Simulation summary

Compound, Space group, Case, Theory, Remark, Only stable charge [e]
GaAlSb2, P-4m2, "Er on Al's site, an ordered alloy", DD-RSH-CAM, -, 0.00
ordered In0.25Al0.75P, "P-43m, cubic", "Er_Al defect, ordered alloy", DD-RSH-CAM, -, 0.00
Mg3CdTe4, P-43m, "Ca on Cd's site, an ordered alloy", r2SCAN+rVV10 with HSE06 band edges, -, 0.00
Zn4SeS3, P-43m, "Cd on Zn's site, an ordered alloy", DFT-HSE06, a further charge may be stable, 0.00